Simulation summary

PBE+D3 run on antifluorite potassium selenide (111) surface, 12.9 Å film (remark: doubtful: it includes the strain energy of another functional's geometry) finished: specific surface energy = 0.24 J m-2
PBE run on tetragonal HfZrSi2O8 (space group I-4m2), Nb_Hf center, 1 in 4 finished: net spin magnetic moment per cell = 1 μB
r2SCAN run on TiTa2NbC4 (space group P2/m), Hf substituting for Ta (site 2 of 2), 25% Hf finished: N(E) within ~0.4 eV of EF = 0.298 states/eV per atom
PBE run on Ge2Si3 (space group C2/m), (100) surface, 17.1 Å film, hydrogen-capped finished: surface energy γ relative to the bulk crystal and gas-phase H2 = 0.304 J m-2
PBEsol run on SnSi2C3 (space group Cmc21) finished: bulk elastic modulus = 192 GPa
LDA run on scandium monosulfide, (110) surface slab, about 9 Å thick, with La for the outermost Sc finished: N(E) within ~0.2 eV of EF = 0.723 states/eV per atom
PET-OMat-S (machine-learned potential) run on monoclinic Ir2Al9 (space group P2_1/c) finished: formation energy per atom = -0.51 eV per atom
PBEsol run on HfZrTi2N4 (space group Pmmm), Mo substituting for Zr, 1 in 4 finished: substitutional energy = 2.81 eV
LDA run on trigonal Pb3Zr2TiO9 (space group P3m1) (remark: doubtful: it includes the strain energy of another functional's geometry) finished: formation energy per atom = -2.71 eV per atom
PBEsol run on hexagonal MoPt (space group P-6m2), under -1% of biaxial strain in the (0001) plane finished: N(E) within ~0.4 eV of EF = 0.776 states/eV per atom
PBE run on IrCuAl2, (110) surface slab, about 8 Å thick, with Pt for the outermost Al finished: N(E) within ~0.2 eV of EF = 0.628 states/eV per atom
PBE run on rutile (titanium dioxide), (101) slab, 7.5 Å film finished: electron affinity χ = 4.58 eV [observed: TiO2 (rutile, P42/mnm): electron affinity = 4 eV]
PBEsol run on orthorhombic InSc2N3 (space group Immm) finished: unit cell dimension a = 3.215 Å, b = 4.531 Å, unit cell dimension c = 9.563 Å, density = 5.883 g cm⁻³, average nearest-neighbor distance = 2.221 Å, minimum distance between any two atoms = 2.199 Å
PBEsol run on ZrSnS2TeSe, 2D sheet (remark: doubtful) finished: electron work function = 5.81 eV
r2SCAN run on zinc-blende indium antimonide (110) surface, 7.0 Å film finished: specific surface energy = 0.47 J m-2
SevenNet-l3i5 (machine-learned potential) run on Zr2InC MAX phase finished: volume per atom = 18.7 Å³ per atom
AM05 run on hexagonal ordered W0.5Mo0.5Sb (11-20) surface (space group P-6m2), 5.4 Å film finished: electron work function = 4.16 eV
PBEsol run on tetragonal Zr2GeSiO8 (space group I-4), Y_Zr center (site 1 of 2), 1 in 4 finished: calculated largest gap near EF = 4.123 eV, calculated HOMO-LUMO gap = 0.000 eV
PBEsol run on Ge5Sn (space group P2/m), neutral Ge vacancy (site 1 of 5), 24-atom cell, Ge-rich finished: formation enthalpy = 1.79 eV
PBE run on hexagonal IrAl5Cu (space group P-6m2) finished: N(E) within ~0.4 eV of EF = 0.405 states/eV per atom
WC run on tetragonal gallium antimonide (110) surface (space group P4/mmm), 11.6 Å film finished: calculated energy band gap = 0.00 eV [observed: bulk GaSb (F-43m): band gap = 0.73 eV (298 K)]
PBEsol run on monoclinic Sc3Al2InN6 (space group Cm) (remark: doubtful) finished: electron band mass = 0.27 mₑ
PBEsol run on orthorhombic In3GaAs2P2 (space group Amm2) finished: transverse sound velocity vt of the polycrystalline aggregate = 2.484 km s⁻¹, Debye temperature from elastic constants = 280.7 K
PBE+D3(BJ) run on TaW3Se8 (space group Pmm2), neutral W interstitial, 24-atom cell, from the pure elements finished: formation enthalpy = 2.81 eV